Computed values

crystal & symmetry & system & method & remark & surface formation energy [J m⁻²] \\
\hline
Heusler ZrNi$_{2}$Ga(110) & #225 & t$_{film}$ = 4.3 Å & BEEF-vdW & - & 1.61 \\
intermetallic TaMo$_{6}$(0001) & #166 & t$_{film}$ = 12.7 Å & EAM (force field) & - & 2.67 \\
Zr$_{2}$MoB$_{6}$ (zirconium molybdenum boride) & #191 & (10-10)-oriented surface, t$_{film}$ = 4.6 Å & HSE06 & doubtful: it includes the strain energy of another functional's geometry & 2.99 \\
Zr$_{2}$Ti$_{2}$C$_{3}$ (zirconium titanium carbide) & #12 & (010)-oriented surface, t$_{film}$ = 6.5 Å & HSE06 & doubtful: it includes the strain energy of another functional's geometry & 3.16 \\
SrN$_{6}$ (strontium nitride) & #70 & (010)-oriented surface, t$_{film}$ = 5.7 Å & LDA & doubtful: it includes the strain energy of another functional's geometry & 0.36 \\
FrNa2SbS4 & I-42m & (100) surface, 11.0 Å film & PBEsol & - & 0.25 \\
NbPd7 & I4/mmm & (100) surface, 9.8 Å film & PET-MAD-S 1.6 (machine-learned potential) & - & 1.94 \\
Na2Cu2ZrS4 & C2/m & (001) surface, 19.5 Å film & SevenNet-0+D3(BJ) (machine-learned potential) & - & 0.50 \\